Computed values

Ga4Al2O9 in P-3c1 by HSE06 -> E_f -2.33 eV/atom
SrTi2O5 in #65 by r²SCAN -> E_f -3.34 eV/atom
RuPt2P6 in #162 by r²SCAN -> E_f -0.44 eV/atom
ZnAl2SiN4 in Pmc21 by r²SCAN -> E_f -1.30 eV/atom
ErIrBe4 in F-43m by r²SCAN -> E_f -0.47 eV/atom
Nb5TcNi2B6 in Cm by PBEsol -> E_f -0.70 eV/atom
PbSn3As4 in #65 by r²SCAN -> E_f -0.05 eV/atom
Pb3Sb4O9 in R3 by r²SCAN -> E_f -1.25 eV/atom
NiCo2(AsO4)2 in P21/c by r2SCAN+U -> E_f -1.42 eV/atom
NiHfO3 in #161 by r2SCAN+U -> E_f -2.77 eV/atom
CuGaGe2P4 in #82 by r2SCAN+rVV10 -> E_f -0.24 eV/atom
Ba3CaMg5Bi6 in #157 by r2SCANh -> E_f -0.89 eV/atom
CdSnSe3 in #20 by r2SCAN+rVV10 -> E_f -0.52 eV/atom
La5Sn2O12 in C2/m by r²SCAN -> E_f -3.04 eV/atom
CaZrO2 in #194 by r²SCAN -> E_f -2.97 eV/atom
BeSiB2S6 in #5 by r2SCAN+rVV10 -> E_f -0.63 eV/atom
CoZn in #141 by r²SCAN -> E_f 0.05 eV/atom
LiBeSb in #160 by r2SCAN+rVV10 -> E_f -0.33 eV/atom
AuGa5Te8 in #111 by r2SCAN+rVV10 -> E_f -0.34 eV/atom
Ba2Sr2NiCrOs2O12 in #166 by r²SCAN -> E_f -2.25 eV/atom
wurtzite GeC by HSE06 -> E_f 0.39 eV/atom
LiSi6C6 in #156 by r²SCAN -> E_f -0.25 eV/atom
TaCoGe in #216 by r²SCAN -> E_f -0.47 eV/atom
ZnWN2 in #187, no spin by HSE06 -> E_f -0.27 eV/atom